CdTe, Ag–In defect pair (Ag_Cd–In_Cd), charge 0, atom: In with 4 Te at 2.80 to 2.84 Å, part of the defect
functional: HSE06 ΔSCF on r2SCAN geometries
remark: such values missed their lab check, which had only other elements
In 3d XPS chemical shift vs. In on the Cd site (q = +1): -0.32 eV

wurtzite AlN with 16.7% Zn and 16.7% Si on the cation sublattice, ε = -2% (biaxial), (0001) film, Al₃₂Zn₈Si₈N₄₈ SQS supercell, collective wurtzite-to-wurtzite inversion via the layered-hexagonal geometry
functional: DFT (PBEsol)
remark: the same calculation in r2SCAN+rVV10 missed its lab check; real films switch at far lower fields
ideal coercive field from the steepest point of the switching energy profile, forward: 49.9 MV/cm
Ec (intrinsic, max. path slope, backward): 51.4 MV/cm

amorphous gallium-zinc oxide (1:5 Ga:Zn), Zn atom (bonded to 4 O; 3.40 Å from the defect) at an O vacancy (charge 0; the missing O was bonded to 2 Ga and 1 Zn; nearest metals Ga at 1.6 Å, Ga at 1.8 Å, Zn at 2.5 Å, Zn at 3.0 Å and Zn at 3.4 Å)
functional: r2SCAN meta-GGA
remark: such values missed their lab check; a learned potential made the glass
C_Q(⁶⁷Zn): 25.7 MHz
quadrupolar asymmetry: 0.85

tetragonal rutile SnO₂, Os substituting for Sn, total spin moment of 0 μB in the +2 charge state and 1 μB in the +1 charge state, with a metastable structure in the +1 charge state
functional: HISS
remark: a lower electronic state was found; this method missed its lab check
(2+/+) defect level above the top of the valence band: 1.44 eV
(2+/+) defect level below the bottom of the conduction band: 2.61 eV